Ir in place of one Ni atom 1.4 Å below the Al-terminated NiAl(100) surface by r2SCAN+rVV10 on rescaled rev-vdW-DF2 geometries (remark: the same calculation in rev-vdW-DF2 missed its lab check on pure metals; the clean slab may be magnetic) -> E_f(Ir_Ni) vs. solid Ir and FM bulk Ni -0.69 eV